First-principles data

formula & space group & theory & shear modulus (Hill average) [GPa] & Young's modulus (Hill average) [GPa] & highest zone-centre vibration of the computed cell [cm⁻¹] & energy of mixing from Pd4Au3Al and Ni4Au3Al in the I4/mmm structure [meV/atom] & Poisson's ratio (Hill average) & longitudinal speed of sound in a polycrystal [km/s] \\
\hline
NiPd$_{3}$Au$_{3}$Al & #15 & PET-OMat-S (machine-learned potential) & 36.79 & 102.2 & 258.4 & 21.70 & 0.388 & 3.893 \\